Crystal; Case; Theory; Remark; ¹⁸³W Fermi contact coupling a_iso [MHz]
monoclinic hafnium(IV) oxide; W_Hf-Zr_Hf pair, charge 0, spin 1, about C1 symmetry, nucleus: W with 7 O at 2.02 to 2.20 Å, part of the defect and with the most spin; PBEsol on HSE06 geometries; "transition-metal guests' couplings missed their lab check; much of the isotropic part may be the PAW potential's error; the PAW potential made test molecules' isotropic parts too large; the orbital term is left out, and may be large; the isotropic part lacks core polarization"; -108